rutile GeO2 [P4_2/mnm], boron interstitial, q = +3 by PBEsol => on-site force constant of B along the softest direction 23.5 eV/Å², on-site force constant of B along the intermediate principal axis 31.6 eV/Å², maximum principal value of the onsite force-constant tensor Φ_ii of the boron atom 31.6 eV/Å²